Computed values

Within DFT (r2SCAN), an O atom (bonded to 1 In and 2 Ga; 2.82 Å from the defect) at an O vacancy holding one H (charge -1; as H on metal; the missing O was bonded to 1 In, 2 Ga and 1 Zn; nearest metals Ga at 1.9 Å, Ga at 2.2 Å, In at 2.3 Å, Ga at 2.9 Å and Zn at 3.0 Å) in amorphous InGaZnO4 of low density (4.75 g/cm³) (remark: such values missed their lab check; a learned potential made the glass; metals trap two of the electrons, and in HSE06 such forms are almost never as stable as charge +1) is found to have a ¹⁷O QCC (C_Q) of 5.58 MHz and an electric-field-gradient (EFG) asymmetry η of 0.29.